Calculated properties

Within r²SCAN, Ca2Ir2Si2B [C2/m] is found to have a mean imaginary dielectric constant ε₂ due to interband transitions at wavelengths of 800 to 2500 nm of 19.

Li2MgSnCl6 [R3] was studied in r²SCAN, where its energy separation between the two highest valence bands equals 1.28 eV.